DFT results

We ran PBEsol on cubic Ag$_{2}$CaIn (space group No. 225) (at 6 gigapascals) and found that its cell volume per atom is 19.2 Å³/atom.